r2SCAN on r2SCAN+rVV10 geometries gives a surface Cu atom (bonded to 9 Cu, and to Cl of the adsorbate; level with the adsorbate-free surface's top heavy atom; one of 4 alike) beside intact adsorbed WCl5 on bare Cu(111) (coverage 1.14 per nm²) (remark: may be in another magnetic state) a net Bader charge of the copper atom in the ground state of 0.11 e and a Q_Bader of Cu (final state, incl. core-hole charge) of 0.61 e.